Within r2SCAN, CaSnF4 (P4/mmm) is found to have an average Bader volume of Ca of 11.7 Å^3, an average Bader volume of Sn of 18.6 Å^3 and an average Bader volume of F of 14.7 Å^3.